Calculated properties

O vacancy near the interface of SiO2 on 4H-SiC, polar (0001)/(000-1) faces, 5.2 Å into the amorphous SiO2 from interface 1, the Si face, (0001), of 4H-SiC against SiO2, total charge 0, reaction: Si-Si + a free H atom → Si• + H-Si, or a bridge of H; RPBE (remark: one path at one site in one model; more than one step, with one saddle converged; not checked against measurements); energy of the transition state relative to the neutral site alone and a free H atom: 0.27 eV
regular silicon–oxygen bond near the interface of monoclinic HfO2(001) on amorphous SiO2, 0.6 Å into the amorphous SiO2 from interface 1, total charge 0, reaction: Si-O + a free H atom → Si• + H-O; HSE06 (remark: one path at one site in one model; the bonds that change differ from those named; the path may cross electronic states; not checked against measurements); energy of the transition state relative to the neutral site alone and a free H atom: 0.60 eV
a regular Si-N bond near the interface of Si3N4 on the polar faces of Al0.25Ga0.75N, 1.1 Å into the amorphous Si3N4 from interface 2, the N face, (000-1), of Al0.25Ga0.75N against Si3N4, total charge 0, reaction: among the atoms of Si-N + a free H atom, a step that forms N-H; LC-ωPBE (remark: one path at one site in one model; a more direct path may be much lower; an end point may not be fully relaxed; more than one step, with one saddle converged; not checked against measurements); energy of the transition state relative to the neutral site alone and a free H atom: -0.10 eV
V_O near the a-Al2O3/a-SiO2 interface, 0.9 Å into the amorphous SiO2 from interface 1, total charge 0, reaction: Si-Si + a free H atom → Si• + H-Si, or a bridge of H; HISS (remark: one path at one site in one model; not checked against measurements); energy of the transition state relative to the neutral site alone and a free H atom: 0.11 eV; final-state energy referenced to the neutral site and a free hydrogen atom: -0.22 eV